At the PBE0 level, ordered GeS0.375Se0.25Te0.375 in #12 (pressure: 1.5 GPa) shows a theoretical band gap of 0.81 eV.
According to PW91, moissanite-6H (SiC) (remark: doubtful: it includes the strain energy of another functional's geometry) has an energy relative to the R3m structure of -0.64 meV/atom.
According to EAM (force field), Co2AgCu2 in #166 ([0001]–[1-100] shear strain: +2.25%) has an energy relative to the unstrained cell of 0.554 meV/atom and a shear stress of 0.595 GPa.
At the BLYP level, calcite-type GaBO3 (remark: doubtful) shows a hole mass (harmonic mean over directions) of 1.422 m_e.
At the PET-OMat-S (machine-learned potential) level, TaTi2ReS8 in P2/m (remark: doubtful: it includes the strain energy of another functional's geometry) shows a formation energy of -0.96 eV per atom.
At the SevenNet-l3i5 (machine-learned potential) level, LaYTa2O8 in P2 (+1.6% biaxial strain in the (001) plane) shows a volume of 13.7 Å³ per atom.
According to DFT (PBEsol), ordered In0.5Ga0.5AlS3 in #146 has a density of 3.891 g/cm³, a mean distance to the nearest neighbour of 2.400 Å, a lattice constant a of 6.184 Å, a lattice constant c of 16.66 Å and a mean distance from the S site to its first shell of neighbours of 2.446 Å.
At the DFT (PBE) level, FeSi in #191 shows a density of 5.356 g/cm³, a mean distance to the nearest neighbour of 2.387 Å, a lattice constant a of 4.834 Å, a lattice constant c of 3.857 Å and a mean distance from the Si site to its 6 nearest neighbours of 2.393 Å. Experiment gives FeSi (cubic, P213) a density of 6.1 g/cm³ (298 K).
According to DFT (PBEsol), ordered Ca0.5Sr0.5ZrO3 in #123 has a theoretical band gap of 3.28 eV.
According to DFT (PBEsol), NiSb in #194 (hexagonal wurtzite as starting point) has a density of states within about 0.2 eV of the Fermi level of 0.700 states/eV per atom and an energy relative to the P63/mmc structure of 374.9 meV/atom.
According to MACE-MPA-0 (machine-learned potential), Mn2ZnCuIn8 in P422 has a lowest optical phonon at the zone centre (negative if imaginary) of 45.94 cm⁻¹.
At the SevenNet-0 (machine-learned potential) level, LiScO2 in #62 shows a lowest optical phonon at the zone centre (negative if imaginary) of 101.1 cm⁻¹.